formula; symmetry; system; functional; result
Sc2S2Te; Immm; (010)-oriented surface, t_film = 12.6 Å; rev-vdW-DF2; ionization energy 5.54 eV
CoTeI; P21/m; -; rev-vdW-DF2; volume per atom 25.3 A^3/atom